First-principles data

When substitutional Al on the Be site (AlBe) in MgBeAsN3 in Cc, no. 9 is calculated with the study of a defect in HSE06 (with r2SCAN's lattice and size correction), the HSE06 aluminum donor ionization energy is 1.17 eV, the acceptor transition level of the defect above the valence band maximum (HSE06) is 3.74 eV and the distance of the deepest charge transition level from the closer band edge, calculated with HSE06 is 1.17 eV.